First-principles data

| crystal | theory | interface binding energy [meV Å⁻²] | interlayer spacing [Å] | interface dipole energy [eV] |
|---|---|---|---|---|
| 1L-MoSeS/1L-HfSe2 | r2SCAN+rVV10 | 15.58 | 3.414 | 0.013 |
| 1L-W0.5Mo0.5S2/1L-GeSe | r2SCAN+rVV10 | 19.49 | 3.299 | 0.048 |